crystal  symmetry  system  method  remark  Cl 2p core-level binding energy shift relative to substitutional Cl on the C site in charge state +3 [eV]  Cl 2p initial-state CLS vs. Cl_C (q = +3) [eV]  final-state contribution to the Cl 2p core-level shift relative to Cl on the C site in charge state +3 [eV]
4H-SiC  P6$_{3}$mc  chlorine-gallium pair (Cl$_{\mathrm{C}}$–Ga$_{\mathrm{Si}}$), 4H polytype, charge 0, on the Si site with 4 C at 1.89 to 1.90 Å and the C site with 4 Si at 1.88 to 1.90 Å, atom: Cl with 3 Si at 2.21 to 2.58 Å and 1 Ga at 2.35 Å, part of the defect  r²SCAN ΔSCF  such values missed their lab check, which had only other elements  -1.79  -1.85  0.06